Q: What does MACE-MPA-0 (machine-learned potential) give for β-dilithium sulfate (uniaxial strain ε = -0.75% along [010])?
A: The energy difference ΔE with respect to the unstrained lattice is 0.128 meV/atom and the uniaxial stress (tension positive) is -0.443 GPa.

Task: estimate the MACE-MPA-0 (machine-learned potential) result for tetragonal barium iron arsenide (I4/mmm, #139) ((110) in-plane biaxial strain of -0.75%).
Answer: energy difference ΔE with respect to the unstrained lattice 1.013 meV/atom and average in-plane stress (tensile positive) -1.109 GPa

Task: estimate the PET-OMat-S (machine-learned potential) result for wurtzite cadmium monosulfide (ε$_{biax}$ = -2.4% in the (0001) plane, all other strains zero).
Answer: energy difference ΔE with respect to the unstrained lattice 12.03 meV/atom and average in-plane stress (tensile positive) -3.198 GPa

Task: estimate the DFT (PBE) result for Ge$_{7}$Si (Amm2, #38) (shear strain of +2.25% between the [001] and [100] directions).
Answer: energy difference ΔE with respect to the unstrained lattice 1.912 meV/atom and shear stress 1.220 GPa

Q: What does EAM (force field) give for AgAl (P-6m2, #187) (ε$_{biax}$ = +1.6% in the (0001) plane, all other strains zero) (remark: doubtful: it relaxed to a cell whose proportions differ from the given one's by over 8%)?
A: The energy difference ΔE with respect to the unstrained lattice is 6.426 meV/atom and the average in-plane stress (tensile positive) is 3.549 GPa.

Q: What does PET-MAD-S 1.6 (machine-learned potential) give for Mg$_{3}$B$_{2}$O$_{6}$ (Pnnm, #58) ((010) in-plane biaxial strain of +1.5%)?
A: The energy difference ΔE with respect to the unstrained lattice is 4.075 meV/atom and the average in-plane stress (tensile positive) is 4.600 GPa.

Q: What does PET-MAD-S 1.6 (machine-learned potential) give for TiO$_{2}$ (titanium(IV) oxide) (P3$_{2}$21, #154) (uniaxial strain ε = +1.6% along [1-100])?
A: The energy difference ΔE with respect to the unstrained lattice is 0.636 meV/atom and the uniaxial stress (tension positive) is 0.621 GPa.

Q: What does DFT (PBEsol) give for Co$_{4}$NiSi$_{10}$ (I4/mmm, #139) ((110) in-plane biaxial strain of -2%)?
A: The energy difference ΔE with respect to the unstrained lattice is 6.938 meV/atom and the average in-plane stress (tensile positive) is -4.509 GPa.

Q: What does rigid-ion Morse (force field) give for ZrTiO$_{4}$ (zirconium titanate) (Pmn2$_{1}$, #31) (ε$_{biax}$ = +1.6% in the (010) plane, all other strains zero)?
A: The energy difference ΔE with respect to the unstrained lattice is 8.150 meV/atom and the average in-plane stress (tensile positive) is 4.056 GPa.

Q: What does PET-OMAD-S (machine-learned potential) give for GeSi5C2 (Pmm2) (+0.5% biaxial strain in the (001) plane)?
A: The energy difference ΔE with respect to the unstrained lattice is 0.430 meV/atom and the average in-plane stress (tensile positive) is 0.903 GPa.

Q: What does PET-OMat-S (machine-learned potential) give for Heusler TiCo2Sn (Fm-3m) (+2% uniaxial strain along [110], other dimensions held)?
A: The energy difference ΔE with respect to the unstrained lattice is 4.795 meV/atom and the uniaxial stress (tension positive) is 5.381 GPa.

Task: estimate the LAK result for tetragonal tin difluoride ((001) in-plane biaxial strain of -1%).
Answer: energy difference ΔE with respect to the unstrained lattice 0.864 meV/atom and average in-plane stress (tensile positive) -0.503 GPa

Task: estimate the PET-MAD-S 1.6+D3(BJ) (machine-learned potential) result for ZrGe$_{2}$SiO$_{8}$ (Cmmm, #65) (ε$_{biax}$ = +1.6% in the (001) plane, all other strains zero).
Answer: energy difference ΔE with respect to the unstrained lattice 7.380 meV/atom and average in-plane stress (tensile positive) 7.190 GPa

Task: estimate the DFT (PBEsol) result for ZnS (zinc monosulfide) (P6$_{3}$mc, #186) (uniaxially strained by +1.5% along [0001], zero transverse strain).
Answer: energy difference ΔE with respect to the unstrained lattice 1.605 meV/atom and uniaxial stress (tension positive) 2.102 GPa

Q: What does MACE-MPA-0 (machine-learned potential) give for VWO5 (Pmn21) (+1.2% biaxial strain in the (001) plane)?
A: The energy difference ΔE with respect to the unstrained lattice is 2.983 meV/atom and the average in-plane stress (tensile positive) is 2.816 GPa.

Q: What does rev-vdW-DF2 give for GaBS$_{2}$ (P-6m2, #187) ((0001) in-plane biaxial strain of +2.4%)?
A: The energy difference ΔE with respect to the unstrained lattice is 12.13 meV/atom and the average in-plane stress (tensile positive) is 4.577 GPa.